Simulation summary

r2SCAN+rVV10 run on a C dangling bond (backed by three Si) near the interface of SiO2 on the polar faces of 4H-SiC (model 3), 0.7 Å into the 4H-SiC from interface 2, the C face, (000-1), of 4H-SiC against SiO2, total charge 0, reaction: C• + H2 → C-H + H (remark: one path at one site in one model; the same calculation in HSE06 missed its lab check) finished: relative energy of the initial state (zero: separated neutral dangling bond and H2 gas molecule) = -0.03 eV, apparent reaction barrier measured from the isolated neutral dangling bond and gaseous H2 = 0.27 eV, final-state energy, EFS, with the bare neutral dangling bond and H2 in the gas phase as the energy zero = 0.11 eV, reaction energy for infinitely separated reactants and products = 0.20 eV
HSE run on C_3≡C• dangling bond near the interface of SiO2 on diamond(111), 0.7 Å into the diamond from interface 1, total charge 0, reaction: C• + H2 → C-H + H (remark: one path at one site in one model; not checked against measurements) finished: relative energy of the initial state (zero: separated neutral dangling bond and H2 gas molecule) = 0.11 eV, apparent reaction barrier measured from the isolated neutral dangling bond and gaseous H2 = 0.65 eV, final-state energy, EFS, with the bare neutral dangling bond and H2 in the gas phase as the energy zero = 0.09 eV, reaction energy for infinitely separated reactants and products = 0.02 eV